Simulation summary

crystal; case; method; remark; charge transition level (CTL) 0/-1 with the β-Ga2O3 VBM set to zero [eV]
interstitial H near the interface of amorphous Al2O3 on β-Ga2O3(-201); site in a-Al2O3 at 1.1 Å from interface no. 2, bound to 1 O in the +1 state and to 1 Ga in the -1 state; TASK; "one site in one model; a metastable level in HSE06; the H stays a proton, with its electrons on the stack's own atoms; the same calculation in HSE06 missed its lab check"; 1.43